At the r2SCAN meta-GGA level, NaNbN₂ (R3̄m) (without spin polarization) shows a volume of 12.0 Å³/atom.

At the r2SCAN meta-GGA level, Sc₃ZnAl₇Ge (Cmcm) shows a plasma energy in r2SCAN of 3.82 eV, a resistivity at 300 K of a square wire 8 nm wide in r2SCAN of 22.1 μΩ cm, a phonon-limited resistivity at 77 K by Ziman's formula in r2SCAN of 1.71 μΩ cm, a Drude lifetime of the electrons at 300 K in r2SCAN of 19.7 fs, a rise of the phonon-limited resistivity with temperature at 300 K in r2SCAN of 0.394 % per K and a ratio of the highest to the lowest resistivity by direction in r2SCAN of 7.72.

At the r2SCAN+U level, TaV2O6(PO4) (P4/n) shows a shear modulus of 47 GPa and a Young's modulus of 104 GPa.

At the GGA-PBEsol level, TiTa3C2N2 (R-3m) shows a volume of 10.4 Å³/atom.

At the r2SCAN meta-GGA level, the (001) surface of CoOs2As4P2 (P-1) (no spin) shows a surface energy of 1.19 J/m2.

At the r2SCAN meta-GGA level, BC2P (I-42d) shows a calculated least direct gap of 1.81 eV.

At the r2SCAN meta-GGA level, GaSn₃Sb₄ (Pm3̄m) shows a bulk modulus of 58 GPa.

At the r2SCAN meta-GGA level, HfTiN (Cmmm) shows a net magnetic moment of 0.00 μB/atom.

At the r2SCAN+rVV10 level, Ba₃ScTe₅ (P6₃/mcm) shows a shear modulus of 20 GPa and a Young's modulus of 51 GPa.

According to r2SCAN+U, SrCaCr(PO₄)₂ (P1̄) has a free path beyond which half of the heat is carried at 300 K by the Boltzmann equation in r2SCAN+U of 12.3 nm and a share of the heat-carrying phonons' scattering that is by four-phonon collisions at 300 K by the Boltzmann equation in r2SCAN+U of 13.4 %.

According to r2SCAN meta-GGA, Ba₄PbBi₂SnO₁₂ (R3) has a formation energy of -2.08 eV/atom.

According to r2SCAN meta-GGA, Ca₃ZrTi₂Si₃O₁₅ (100) (C2/c) has an ionization energy of 6.74 eV.